crystal, case, functional, remark, interatomic potential at 0.45 Å [eV], interatomic potential at 0.5 Å [eV], interatomic potential at 0.6 Å [eV], interatomic potential at 0.7 Å [eV], interatomic potential at 0.8 Å [eV], interatomic potential at 0.9 Å [eV]
an isolated pair of neutral F and Br atoms, "lowest electronic state found, relative to the separate atoms", scalar-relativistic CCSD(T), not checked against measurements, 878.5, 650.3, 377.9, 223.8, 129.4, 73.29